DFT results

compound & space group & case & functional & remark & result \\
\hline
TeY & P4/nmm & with the lattice vectors of ScTe & optB88-vdW & - & density of electronic states g(E) within roughly 0.2 eV on either side of the Fermi level 0.486 states/eV per atom; avg. Fermi velocity v$_F$ 5.308 10⁵ m/s \\
BBaIr$_2$P & I4mm & - & WC & - & density of electronic states g(E) within roughly 0.2 eV on either side of the Fermi level 0.250 states/eV per atom \\
InGa3PSb3 & Amm2 & on the lattice of InGa3PAs3 & PBEsol+D3 & - & density of electronic states g(E) within roughly 0.2 eV on either side of the Fermi level 0.064 states/eV per atom \\
B$_2$Ti$_2$W & P4/mbm & - & BEEF-vdW & - & density of electronic states g(E) within roughly 0.2 eV on either side of the Fermi level 0.467 states/eV per atom \\
Zr6AuP2 & P-62m & - & rMS-RPBEl & - & density of electronic states g(E) within roughly 0.2 eV on either side of the Fermi level 0.712 states/eV per atom \\
CaGaIn$_5$ & P4/mmm & - & r2SCAN & - & density of electronic states g(E) within roughly 0.2 eV on either side of the Fermi level 0.371 states/eV per atom \\
NbSiY & P4/nmm & - & r2SCAN & - & density of electronic states g(E) within roughly 0.2 eV on either side of the Fermi level 0.989 states/eV per atom; polarization-averaged intraband plasma energy 3.470 eV; ħω_p,ab 3.480 eV; intraband plasma energy for polarisation parallel to the c axis 3.451 eV; ⟨ρλ⟩ (orientational average) 13.04 10⁻¹⁶ Ω m²; bulk resistivity × MFP, basal plane 13.21 10⁻¹⁶ Ω m² \\
LiNbO3-type NiO$_3$Pb & - & - & HSE06 & doubtful: the cells may be in different spin or electronic states, so their differences needn't come from the stated change & density of electronic states g(E) within roughly 0.2 eV on either side of the Fermi level 0.339 states/eV per atom \\